Calculated properties

Compound; Symmetry; Method; Result
yttrium oxyorthosilicate; P2_1/c; r2SCAN; "STH binding energy 0.96 eV; self-trapped hole (STH) level above Ev 2.61 eV"
CuGaCl4; P-42c; r2SCAN; "STH binding energy 0.21 eV; self-trapped hole (STH) level above Ev 0.54 eV"
Cs3Sc2Br9; P6_3/mmc; r2SCAN+rVV10; "STH binding energy 0.60 eV; self-trapped hole (STH) level above Ev 2.00 eV"
antifluorite K2O; Fm-3m; r2SCAN; "STH binding energy 0.38 eV; self-trapped hole (STH) level above Ev 1.10 eV"
Ca2(PO4)I; P2_1/c; r2SCAN; "STH binding energy 0.54 eV; self-trapped hole (STH) level above Ev 1.77 eV"
Cs3(HF2)2I; Amm2; r2SCAN+rVV10; "STH binding energy 0.60 eV; self-trapped hole (STH) level above Ev 1.68 eV; activation energy for hole hopping 0.04 eV"
zircon scandium orthovanadate; -; r2SCAN+rVV10; "STH binding energy 0.21 eV; self-trapped hole (STH) level above Ev 0.71 eV"
Cs3BeF5; I4/mcm; r2SCAN; "STH binding energy 0.89 eV; self-trapped hole (STH) level above Ev 2.00 eV"